Relaxed structures from a DFT study of the reaction O-H* + O-Nb(NtBu)(NEt2)2* → (O)2Nb(NtBu)(NEt2)* + HNEt2 (later ligand exchange; following O-H* + Nb(NtBu)(NEt2)3 → O-Nb(NtBu)(NEt2)2* + HNEt2; the grafted Nb is bonded to one O of the surface) on amorphous SiO2 with 4.1 OH per nm²

They can include metastable forms, forms that only their symmetry keeps from distorting, and reference structures, such as a clean host or a free molecule. Many lattices were held, and may come from another functional. Learned potentials proposed many of the starting structures, and made any amorphous part.

A slab (12 C, 40 H, 3 N, 1 Nb, 60 O and 29 Si atoms), relaxed in r2SCAN+rVV10 with the first 34 atoms held:
145
Lattice="12.0481 0 0 -0.1842 12.0409 0 0 0 27.5" pbc="T T F"
H 6.495 8.504 6
H 1.397 2.37 6.221
H 5.891 4.253 6.189
H 11.44 11.547 6.236
O 0.269 11.59 6.618
O 0.771 2.226 6.933
O 8.161 3.645 7.092
H 10.634 4.226 7.212
Si 6.606 3.958 7.436
Si 6.571 8.685 7.449
Si 0.771 0.764 7.654
O 7.192 10.182 7.744
H 2.94 4.14 7.884
Si 9.444 3.98 8.027
O 5.941 2.668 8.148
O 7.549 7.546 8.092
O 5.076 8.57 8.086
O 2.237 0.405 8.21
O 6.488 5.182 8.481
O 9.145 0.083 8.704
O 11.695 0.874 8.784
O 9.067 5.368 8.81
O 3.884 10.753 8.875
O 9.703 2.679 8.951
Si 7.654 6.183 8.968
Si 7.948 10.878 9
Si 3.326 0.06 9.346
Si 10.2 1.178 9.301
Si 4.285 9.267 9.312
O 8.806 9.659 9.647
O 2.968 8.441 9.835
O 6.863 11.426 10.101
O 5.329 9.28 10.562
O 2.308 11.819 10.685
Si 3.022 4.296 9.326
O 3.04 5.893 9.447
O 4.474 1.16 9.66
Si 5.367 2.512 9.669
O 4.385 3.743 9.994
O 1.806 3.602 10.145
O 7.313 6.418 10.534
Si 2.86 7.015 10.563
O 6.532 2.615 10.806
O 10.344 1.091 10.903
O 1.409 6.774 11.247
Si 9.195 9.471 11.217
O 11.722 3.278 11.525
O 10.678 9.992 11.513
O 4.134 7.028 11.58
Si 1.289 3.311 11.655
O 8.998 7.955 11.71
Si 7.106 11.49 11.706
O 9.039 3.182 11.771
Si 10.451 2.363 11.911
Si 4.96 8.402 11.913
Si 7.61 2.432 12.006
Si 7.651 7.082 11.961
Si 2.002 0.278 12.14
O 7.966 0.858 12.052
O 8.17 10.354 12.106
O 1.941 1.915 12.202
O 0.326 11.782 12.371
O 6.406 7.998 12.495
O 1.679 4.571 12.635
Si 1.164 6.124 12.717
O 5.859 11.329 12.726
Si 11.415 10.58 12.827
O 3.973 9.261 12.856
O 7.93 6.043 13.163
O 11.691 6.17 13.284
O 2.754 11.619 13.271
O 10.731 1.844 13.403
O 0.211 9.323 13.395
O 7.123 2.769 13.515
O 1.956 7.174 13.687
O 10.351 11.243 13.879
Si 3.362 10.275 13.962
Si 1.163 8.439 14.372
Si 5.954 11.279 14.377
Si 10.338 0.716 14.496
H 8.01 10.391 14.481
H 3.289 4.765 14.611
H 2.412 2.398 14.686
Si 8.255 6.455 14.715
O 9.712 7.189 14.72
Si 11.196 6.56 14.805
O 8.786 1.015 14.855
Si 7.395 1.873 14.87
O 2.286 9.477 14.888
O 7.13 10.257 14.858
O 4.565 10.697 14.941
O 6.259 0.728 14.96
H 7.016 8.299 15.146
H 4.018 1.865 15.23
H 4.867 4.28 15.257
O 7.122 7.366 15.391
O 0.156 7.707 15.421
C 3.853 4.592 15.528
C 3.038 2.217 15.563
O 8.41 5.099 15.614
O 11.165 5.236 15.727
O 11.299 0.791 15.778
H 9.357 4.895 15.753
H 7.553 3.738 16.032
H 3.92 5.533 16.081
H 2.572 1.429 16.162
O 7.261 2.809 16.163
H 11.293 1.561 16.394
C 3.187 3.506 16.377
N 1.864 3.934 16.777
Nb 0.219 4.387 17.184
H 5.009 2.867 17.354
H 9.214 1.14 17.526
C 4.022 3.245 17.634
H 9.6 3.632 17.833
N 11.465 2.675 17.927
H 1.129 1.523 18.08
H 4.154 4.17 18.202
H 3.529 2.509 18.276
H 2.406 6.463 18.321
H 11.704 0.649 18.467
C 9.238 1.633 18.499
C 10.106 2.885 18.467
H 10.426 5.858 18.464
C 0.172 1.609 18.6
N 0.465 5.751 18.575
H 11.22 7.398 18.727
H 8.213 1.906 18.758
C 11.25 6.337 19.02
C 1.674 6.355 19.128
H 9.602 0.919 19.241
H 10.149 3.317 19.479
H 1.435 7.37 19.476
H 2.559 4.547 19.896
C 0.41 1.863 20.082
H 0.906 2.826 20.233
C 2.295 5.543 20.258
H 1.047 1.079 20.5
C 10.974 6.203 20.513
H 3.209 6.026 20.618
H 11.525 1.867 20.653
H 11.013 5.155 20.821
H 9.984 6.601 20.751
H 1.609 5.43 21.1
H 11.708 6.758 21.1

A slab (8 C, 29 H, 2 N, 1 Nb, 60 O and 29 Si atoms), relaxed in r2SCAN+rVV10 with the first 34 atoms held:
129
Lattice="12.0481 0 0 -0.1842 12.0409 0 0 0 27.5" pbc="T T F"
H 6.495 8.504 6
H 1.397 2.37 6.221
H 5.891 4.253 6.189
H 11.44 11.547 6.236
O 0.269 11.59 6.618
O 0.771 2.226 6.933
O 8.161 3.645 7.092
H 10.634 4.226 7.212
Si 6.606 3.958 7.436
Si 6.571 8.685 7.449
Si 0.771 0.764 7.654
O 7.192 10.182 7.744
H 2.94 4.14 7.884
Si 9.444 3.98 8.027
O 5.941 2.668 8.148
O 7.549 7.546 8.092
O 5.076 8.57 8.086
O 2.237 0.405 8.21
O 6.488 5.182 8.481
O 9.145 0.083 8.704
O 11.695 0.874 8.784
O 9.067 5.368 8.81
O 3.884 10.753 8.875
O 9.703 2.679 8.951
Si 7.654 6.183 8.968
Si 7.948 10.878 9
Si 3.326 0.06 9.346
Si 10.2 1.178 9.301
Si 4.285 9.267 9.312
O 8.806 9.659 9.647
O 2.968 8.441 9.835
O 6.863 11.426 10.101
O 5.329 9.28 10.562
O 2.308 11.819 10.685
Si 3.023 4.291 9.318
O 3.03 5.889 9.427
O 4.468 1.165 9.657
Si 5.36 2.516 9.665
O 4.389 3.753 9.99
O 1.818 3.562 10.12
O 7.32 6.415 10.536
Si 2.853 7.008 10.545
O 6.513 2.614 10.807
O 10.332 1.097 10.902
O 1.391 6.758 11.205
Si 9.175 9.49 11.237
O 11.719 3.291 11.471
Si 1.287 3.294 11.627
O 4.129 7.014 11.561
O 10.627 10.043 11.627
O 9.008 3.208 11.714
O 8.991 7.968 11.714
Si 7.081 11.5 11.707
Si 10.426 2.407 11.858
Si 4.953 8.388 11.904
Si 7.595 2.445 12.001
Si 7.652 7.081 11.964
Si 1.996 0.258 12.145
O 7.942 0.869 12.06
O 8.133 10.359 12.116
O 1.916 1.898 12.211
O 0.329 11.755 12.399
O 6.395 7.982 12.492
O 1.694 4.557 12.592
Si 1.158 6.102 12.674
O 5.821 11.332 12.711
O 3.961 9.234 12.851
Si 11.386 10.615 12.94
O 7.946 6.047 13.166
O 11.693 6.095 13.254
O 2.741 11.585 13.274
O 10.68 1.939 13.364
O 7.124 2.801 13.511
O 0.103 9.32 13.543
O 1.933 7.18 13.624
Si 3.34 10.231 13.965
O 10.43 11.379 14.04
H 3.242 3.168 14.28
Si 1.123 8.379 14.4
Si 5.916 11.286 14.361
Si 10.33 0.885 14.543
H 8.011 10.521 14.582
Si 8.261 6.446 14.724
Si 11.228 6.382 14.809
O 9.764 7.065 14.779
O 6.21 0.746 14.915
O 8.747 1.044 14.857
Si 7.349 1.89 14.864
O 2.264 9.425 14.885
O 7.113 10.297 14.859
O 4.547 10.669 14.935
H 3.372 4.715 15.139
H 7.077 8.356 15.108
H 4.693 3.533 15.236
C 3.607 3.648 15.19
O 7.17 7.425 15.368
O 0.198 7.52 15.437
H 2.843 1.034 15.542
O 11.153 4.971 15.601
O 8.311 5.089 15.635
O 11.207 1.404 15.782
H 9.243 4.876 15.831
H 7.443 3.74 16.053
O 7.18 2.801 16.173
Nb 11.84 3.215 16.345
C 3.246 1.502 16.444
C 2.973 3.008 16.427
N 1.541 3.217 16.387
H 4.321 1.312 16.478
H 2.776 1.037 17.315
H 9.502 2.941 17.387
H 4.619 3.545 17.713
C 3.532 3.66 17.695
H 3.291 4.726 17.718
N 11.393 3.324 18.224
H 9.504 5.321 18.269
C 9.94 3.2 18.37
H 3.119 3.183 18.588
H 8.175 4.326 18.886
C 9.26 4.458 18.893
H 9.701 2.332 19
H 1.05 1.41 19.189
H 1.045 3.9 19.253
C 0.127 3.342 19.451
C 0.463 1.941 19.943
H 9.568 4.681 19.917
H 11.608 1.359 20.142
H 11.625 3.894 20.224
H 1.045 1.986 20.868

A slab (8 C, 29 H, 2 N, 1 Nb, 60 O and 29 Si atoms), relaxed in r2SCAN+rVV10 with the first 34 atoms held:
129
Lattice="12.0481 0 0 -0.1842 12.0409 0 0 0 27.5" pbc="T T F"
H 6.495 8.504 6
H 1.397 2.37 6.221
H 5.891 4.253 6.189
H 11.44 11.547 6.236
O 0.269 11.59 6.618
O 0.771 2.226 6.933
O 8.161 3.645 7.092
H 10.634 4.226 7.212
Si 6.606 3.958 7.436
Si 6.571 8.685 7.449
Si 0.771 0.764 7.654
O 7.192 10.182 7.744
H 2.94 4.14 7.884
Si 9.444 3.98 8.027
O 5.941 2.668 8.148
O 7.549 7.546 8.092
O 5.076 8.57 8.086
O 2.237 0.405 8.21
O 6.488 5.182 8.481
O 9.145 0.083 8.704
O 11.695 0.874 8.784
O 9.067 5.368 8.81
O 3.884 10.753 8.875
O 9.703 2.679 8.951
Si 7.654 6.183 8.968
Si 7.948 10.878 9
Si 3.326 0.06 9.346
Si 10.2 1.178 9.301
Si 4.285 9.267 9.312
O 8.806 9.659 9.647
O 2.968 8.441 9.835
O 6.863 11.426 10.101
O 5.329 9.28 10.562
O 2.308 11.819 10.685
Si 3.023 4.292 9.318
O 3.03 5.889 9.428
O 4.468 1.165 9.656
Si 5.359 2.516 9.664
O 4.387 3.753 9.991
O 1.816 3.563 10.118
O 7.321 6.415 10.536
Si 2.852 7.009 10.546
O 6.513 2.614 10.806
O 10.333 1.099 10.901
O 1.39 6.759 11.204
Si 9.175 9.489 11.236
O 11.715 3.296 11.467
Si 1.284 3.295 11.625
O 4.128 7.016 11.563
O 10.628 10.04 11.624
O 9.007 3.211 11.71
O 8.99 7.968 11.715
Si 7.081 11.501 11.708
Si 10.424 2.411 11.855
Si 4.952 8.389 11.905
Si 7.595 2.446 11.999
Si 7.652 7.08 11.965
Si 1.994 0.258 12.144
O 7.944 0.87 12.059
O 8.133 10.359 12.116
O 1.91 1.897 12.206
O 0.328 11.751 12.398
O 6.394 7.981 12.493
O 1.693 4.557 12.59
Si 1.158 6.103 12.673
O 5.822 11.335 12.712
O 3.959 9.239 12.848
Si 11.384 10.612 12.938
O 7.948 6.049 13.169
O 11.694 6.093 13.256
O 2.74 11.59 13.277
O 10.676 1.941 13.361
O 7.125 2.802 13.509
O 0.099 9.318 13.545
O 1.933 7.181 13.622
Si 3.34 10.234 13.964
O 10.422 11.378 14.032
H 3.225 2.926 14.285
Si 1.122 8.379 14.4
Si 5.915 11.291 14.363
Si 10.33 0.885 14.538
H 8.012 10.53 14.588
Si 8.265 6.447 14.726
Si 11.233 6.378 14.813
O 9.77 7.062 14.783
O 6.207 0.751 14.916
O 8.748 1.048 14.858
Si 7.347 1.893 14.864
H 3.338 4.581 14.916
O 2.262 9.427 14.883
O 7.113 10.302 14.86
O 4.547 10.67 14.935
C 3.593 3.537 15.113
H 7.081 8.357 15.11
H 4.681 3.447 15.159
O 7.176 7.428 15.372
O 0.202 7.517 15.44
O 11.161 4.966 15.604
O 8.314 5.09 15.64
O 11.217 1.397 15.771
H 9.245 4.879 15.841
H 2.911 0.983 15.869
H 7.444 3.744 16.05
O 7.177 2.806 16.171
Nb 11.848 3.205 16.339
C 2.99 3.072 16.441
N 1.55 3.232 16.392
H 4.394 1.444 16.723
C 3.312 1.595 16.682
H 9.496 2.962 17.34
H 3.298 4.986 17.42
H 2.868 1.253 17.621
H 4.631 3.829 17.621
C 3.543 3.933 17.581
N 11.378 3.282 18.216
C 9.922 3.169 18.34
H 9.491 5.295 18.367
H 3.127 3.62 18.541
H 9.678 2.27 18.925
H 8.145 4.261 18.877
C 9.23 4.392 18.924
H 1.086 5.252 18.914
H 0.993 2.789 19.355
C 0.097 3.412 19.447
C 0.508 4.848 19.748
H 11.688 5.492 19.904
H 9.509 4.541 19.97
H 11.552 3.001 20.276
H 1.131 4.886 20.646

A slab (8 C, 29 H, 2 N, 1 Nb, 60 O and 29 Si atoms), relaxed in r2SCAN+rVV10 with the first 34 atoms held:
129
Lattice="12.0481 0 0 -0.1842 12.0409 0 0 0 27.5" pbc="T T F"
H 6.495 8.504 6
H 1.397 2.37 6.221
H 5.891 4.253 6.189
H 11.44 11.547 6.236
O 0.269 11.59 6.618
O 0.771 2.226 6.933
O 8.161 3.645 7.092
H 10.634 4.226 7.212
Si 6.606 3.958 7.436
Si 6.571 8.685 7.449
Si 0.771 0.764 7.654
O 7.192 10.182 7.744
H 2.94 4.14 7.884
Si 9.444 3.98 8.027
O 5.941 2.668 8.148
O 7.549 7.546 8.092
O 5.076 8.57 8.086
O 2.237 0.405 8.21
O 6.488 5.182 8.481
O 9.145 0.083 8.704
O 11.695 0.874 8.784
O 9.067 5.368 8.81
O 3.884 10.753 8.875
O 9.703 2.679 8.951
Si 7.654 6.183 8.968
Si 7.948 10.878 9
Si 3.326 0.06 9.346
Si 10.2 1.178 9.301
Si 4.285 9.267 9.312
O 8.806 9.659 9.647
O 2.968 8.441 9.835
O 6.863 11.426 10.101
O 5.329 9.28 10.562
O 2.308 11.819 10.685
Si 3.026 4.294 9.317
O 3.041 5.892 9.426
O 4.468 1.164 9.656
Si 5.359 2.514 9.666
O 4.387 3.75 9.991
O 1.812 3.575 10.115
O 7.32 6.412 10.537
Si 2.853 7.009 10.545
O 6.508 2.61 10.814
O 10.335 1.1 10.901
O 1.388 6.756 11.196
Si 9.171 9.488 11.237
O 11.711 3.304 11.462
Si 1.279 3.299 11.62
O 4.123 7.018 11.568
O 10.623 10.042 11.627
O 9.003 3.212 11.707
O 8.99 7.965 11.713
Si 7.081 11.501 11.709
Si 10.422 2.415 11.852
Si 4.952 8.39 11.906
Si 7.596 2.442 12.003
Si 7.651 7.079 11.966
Si 1.991 0.263 12.141
O 7.952 0.867 12.058
O 8.126 10.353 12.116
O 1.903 1.901 12.195
O 0.325 11.755 12.39
O 6.393 7.98 12.492
O 1.686 4.56 12.591
Si 1.151 6.107 12.667
O 5.824 11.349 12.719
O 3.965 9.244 12.851
Si 11.385 10.616 12.936
O 7.946 6.051 13.175
O 11.688 6.1 13.251
O 2.735 11.594 13.275
O 10.675 1.95 13.358
O 7.137 2.792 13.518
O 0.103 9.321 13.539
O 1.93 7.185 13.613
Si 3.34 10.242 13.963
O 10.434 11.382 14.037
H 3.163 3.468 14.151
Si 1.124 8.384 14.395
Si 5.917 11.297 14.371
Si 10.349 0.891 14.54
H 8.012 10.543 14.631
Si 8.259 6.465 14.729
Si 11.226 6.391 14.808
O 9.766 7.08 14.778
O 6.229 0.747 14.942
O 8.768 1.043 14.873
H 3.359 1.868 14.904
Si 7.368 1.889 14.877
O 2.266 9.428 14.88
O 7.107 10.295 14.862
O 4.541 10.687 14.936
C 3.582 2.934 15.004
H 4.667 3.061 14.996
H 7.076 8.38 15.097
O 0.203 7.523 15.434
O 7.169 7.45 15.364
O 11.148 4.98 15.602
H 2.961 5.539 15.595
O 8.306 5.12 15.66
O 11.253 1.406 15.759
H 9.236 4.907 15.858
H 7.459 3.755 16.048
O 7.211 2.813 16.177
Nb 11.88 3.231 16.31
N 1.579 3.348 16.314
C 3.02 3.489 16.314
C 3.365 4.976 16.44
H 4.45 5.114 16.457
H 9.54 3.186 17.326
H 3.298 1.656 17.44
H 2.947 5.389 17.363
C 3.603 2.704 17.492
H 4.695 2.749 17.457
N 11.453 3.283 18.194
C 10.001 3.135 18.331
H 9.977 0.98 18.372
H 3.267 3.123 18.444
H 9.583 3.992 18.878
H 8.484 1.74 18.957
C 9.574 1.814 18.952
H 0.612 5.607 18.995
H 1.18 3.193 19.247
C 0.157 3.538 19.412
C 0.159 5.012 19.793
H 9.928 1.723 19.982
H 11.194 5.385 19.962
H 11.79 2.935 20.23
H 0.732 5.17 20.711

A slab (8 C, 29 H, 2 N, 1 Nb, 60 O and 29 Si atoms), relaxed in r2SCAN+rVV10 with the first 34 atoms held:
129
Lattice="12.0481 0 0 -0.1842 12.0409 0 0 0 27.5" pbc="T T F"
H 6.495 8.504 6
H 1.397 2.37 6.221
H 5.891 4.253 6.189
H 11.44 11.547 6.236
O 0.269 11.59 6.618
O 0.771 2.226 6.933
O 8.161 3.645 7.092
H 10.634 4.226 7.212
Si 6.606 3.958 7.436
Si 6.571 8.685 7.449
Si 0.771 0.764 7.654
O 7.192 10.182 7.744
H 2.94 4.14 7.884
Si 9.444 3.98 8.027
O 5.941 2.668 8.148
O 7.549 7.546 8.092
O 5.076 8.57 8.086
O 2.237 0.405 8.21
O 6.488 5.182 8.481
O 9.145 0.083 8.704
O 11.695 0.874 8.784
O 9.067 5.368 8.81
O 3.884 10.753 8.875
O 9.703 2.679 8.951
Si 7.654 6.183 8.968
Si 7.948 10.878 9
Si 3.326 0.06 9.346
Si 10.2 1.178 9.301
Si 4.285 9.267 9.312
O 8.806 9.659 9.647
O 2.968 8.441 9.835
O 6.863 11.426 10.101
O 5.329 9.28 10.562
O 2.308 11.819 10.685
Si 3.023 4.293 9.318
O 3.032 5.89 9.43
O 4.468 1.164 9.657
Si 5.358 2.515 9.665
O 4.386 3.751 9.991
O 1.813 3.566 10.116
O 7.32 6.413 10.538
Si 2.851 7.01 10.547
O 6.508 2.613 10.811
O 10.333 1.099 10.902
O 1.388 6.762 11.203
Si 9.173 9.488 11.237
O 11.713 3.3 11.466
Si 1.281 3.298 11.623
O 4.124 7.018 11.567
O 10.626 10.039 11.624
O 9.005 3.213 11.706
O 8.988 7.967 11.716
Si 7.082 11.502 11.708
Si 10.422 2.413 11.852
Si 4.951 8.391 11.906
Si 7.595 2.446 12
Si 7.65 7.08 11.967
Si 1.991 0.261 12.142
O 7.947 0.87 12.058
O 8.131 10.358 12.116
O 1.906 1.9 12.202
O 0.326 11.754 12.393
O 6.392 7.981 12.494
O 1.687 4.56 12.589
Si 1.154 6.106 12.673
O 5.823 11.343 12.715
O 3.961 9.244 12.849
Si 11.386 10.612 12.935
O 7.945 6.051 13.175
O 11.69 6.1 13.256
O 2.736 11.596 13.278
O 10.671 1.947 13.36
O 7.135 2.8 13.513
O 0.106 9.32 13.538
O 1.933 7.18 13.624
Si 3.338 10.241 13.963
O 10.43 11.377 14.034
H 3.224 2.702 14.279
Si 1.125 8.382 14.398
Si 5.914 11.298 14.367
Si 10.336 0.884 14.536
H 8.011 10.554 14.631
H 3.352 4.421 14.698
Si 8.26 6.459 14.731
Si 11.23 6.389 14.814
O 9.766 7.072 14.784
O 6.21 0.756 14.925
O 8.752 1.034 14.861
Si 7.359 1.89 14.868
O 2.265 9.429 14.882
O 7.108 10.307 14.867
O 4.542 10.681 14.935
C 3.602 3.408 15.021
H 4.691 3.319 15.069
H 7.077 8.371 15.101
O 7.17 7.443 15.369
O 0.201 7.527 15.439
O 11.161 4.979 15.607
O 8.306 5.109 15.655
O 11.228 1.4 15.763
H 9.237 4.9 15.86
H 7.455 3.748 16.049
H 2.937 0.971 16.104
O 7.204 2.806 16.175
Nb 11.869 3.215 16.313
N 1.571 3.254 16.34
C 3.01 3.117 16.402
C 3.345 1.684 16.826
H 4.428 1.548 16.871
H 3.336 5.147 17.109
H 9.551 3.145 17.261
C 3.573 4.123 17.411
H 4.661 4.018 17.461
H 2.915 1.465 17.808
N 11.428 3.254 18.194
C 9.97 3.141 18.286
H 3.163 3.95 18.409
H 9.926 0.992 18.468
H 9.543 4.032 18.766
H 8.398 1.798 18.876
C 9.485 1.864 18.957
H 1.176 3.257 19.191
C 0.118 3.359 19.439
H 0.139 5.52 19.523
H 9.751 1.842 20.016
H 11.907 2.515 20.093
C 11.925 4.676 20.166
H 10.883 4.788 20.475
H 0.495 4.724 21.066

A slab (8 C, 29 H, 2 N, 1 Nb, 60 O and 29 Si atoms), relaxed in r2SCAN+rVV10 with the first 34 atoms held:
129
Lattice="12.0481 0 0 -0.1842 12.0409 0 0 0 27.5" pbc="T T F"
H 6.495 8.504 6
H 1.397 2.37 6.221
H 5.891 4.253 6.189
H 11.44 11.547 6.236
O 0.269 11.59 6.618
O 0.771 2.226 6.933
O 8.161 3.645 7.092
H 10.634 4.226 7.212
Si 6.606 3.958 7.436
Si 6.571 8.685 7.449
Si 0.771 0.764 7.654
O 7.192 10.182 7.744
H 2.94 4.14 7.884
Si 9.444 3.98 8.027
O 5.941 2.668 8.148
O 7.549 7.546 8.092
O 5.076 8.57 8.086
O 2.237 0.405 8.21
O 6.488 5.182 8.481
O 9.145 0.083 8.704
O 11.695 0.874 8.784
O 9.067 5.368 8.81
O 3.884 10.753 8.875
O 9.703 2.679 8.951
Si 7.654 6.183 8.968
Si 7.948 10.878 9
Si 3.326 0.06 9.346
Si 10.2 1.178 9.301
Si 4.285 9.267 9.312
O 8.806 9.659 9.647
O 2.968 8.441 9.835
O 6.863 11.426 10.101
O 5.329 9.28 10.562
O 2.308 11.819 10.685
Si 3.023 4.291 9.318
O 3.032 5.889 9.429
O 4.468 1.164 9.657
Si 5.359 2.515 9.665
O 4.386 3.751 9.991
O 1.814 3.563 10.116
O 7.319 6.415 10.536
Si 2.853 7.009 10.546
O 6.51 2.614 10.809
O 10.332 1.098 10.902
O 1.388 6.762 11.201
Si 9.173 9.49 11.238
O 11.714 3.296 11.467
Si 1.283 3.296 11.623
O 4.126 7.016 11.565
O 10.624 10.044 11.631
O 9.005 3.211 11.709
O 8.989 7.968 11.715
Si 7.08 11.501 11.708
Si 10.423 2.411 11.855
Si 4.951 8.39 11.905
Si 7.594 2.446 12
Si 7.651 7.081 11.965
Si 1.993 0.26 12.144
O 7.943 0.87 12.06
O 8.13 10.358 12.116
O 1.909 1.899 12.207
O 0.327 11.754 12.397
O 6.393 7.982 12.493
O 1.69 4.56 12.587
Si 1.154 6.105 12.669
O 5.821 11.338 12.714
O 3.959 9.24 12.849
Si 11.384 10.617 12.942
O 7.946 6.049 13.168
O 11.69 6.098 13.25
O 2.738 11.593 13.278
O 10.674 1.946 13.362
O 7.127 2.803 13.511
O 0.099 9.321 13.547
O 1.931 7.181 13.621
Si 3.339 10.236 13.963
O 10.432 11.384 14.043
H 3.215 2.94 14.28
Si 1.122 8.38 14.399
Si 5.914 11.294 14.365
Si 10.333 0.892 14.544
H 8.012 10.553 14.633
Si 8.26 6.453 14.725
Si 11.228 6.385 14.806
O 9.765 7.069 14.78
O 6.207 0.753 14.919
O 8.748 1.044 14.862
Si 7.35 1.893 14.865
H 3.323 4.608 14.876
O 2.263 9.426 14.882
O 7.109 10.305 14.866
O 4.544 10.675 14.935
H 4.676 3.488 15.13
C 3.586 3.569 15.092
H 7.077 8.364 15.103
O 7.171 7.434 15.367
O 0.201 7.518 15.438
O 11.152 4.971 15.594
O 8.309 5.098 15.64
O 11.217 1.413 15.776
H 9.24 4.879 15.83
H 2.929 1.026 15.905
H 7.444 3.748 16.048
O 7.184 2.808 16.172
Nb 11.852 3.225 16.34
C 2.995 3.128 16.433
N 1.554 3.272 16.39
H 4.417 1.521 16.733
C 3.333 1.659 16.701
H 9.503 2.98 17.364
H 3.311 5.065 17.366
C 3.554 4.015 17.55
H 4.642 3.908 17.586
H 2.904 1.333 17.652
N 11.388 3.343 18.214
C 9.933 3.24 18.35
H 9.509 5.367 18.267
H 3.144 3.724 18.52
H 8.164 4.367 18.838
H 1.133 5.33 18.776
C 9.248 4.495 18.872
H 9.688 2.375 18.983
H 0.997 2.913 19.388
C 0.108 3.55 19.434
C 0.533 5.001 19.628
H 11.718 5.664 19.711
H 9.534 4.7 19.907
H 11.559 3.207 20.29
H 1.137 5.105 20.534
